Computed values

At the r2SCAN+rVV10 level, a sheet of TaWS3Te [Cm] (2 layers) shows an electronic DOS in a window of about ±0.2 eV centered on the Fermi energy of 0.498 states/eV per atom.